{"compound": "orthorhombic CuFe2Pd4Pt", "space_group": "Cmmm", "system": "under 4 GPa", "method": "r²SCAN", "remark": "without LO-TO splitting", "ω_max(Γ) [cm^-1]": 250}
{"compound": "tetragonal PtRh2V", "space_group": "P4/mmm", "method": "PBEsol+SOC", "remark": "doubtful: it includes the strain energy of another functional's geometry", "ΔHf [eV/atom]": -0.4}
{"compound": "Si", "space_group": "Ia-3", "system": "at 4 GPa", "expt.": "Si (diamond, Fd-3m) at ambient pressure: highest zone-centre phonon 15.56 THz (Raman spectroscopy)", "method": "PET-OMAD-S (machine-learned potential)", "remark": "without LO-TO splitting", "ω_max(Γ) [cm^-1]": 492}
{"compound": "MgAg2SnTe4", "space_group": "I-42m", "method": "HSE", "theoretical smallest direct gap [eV]": 0.821}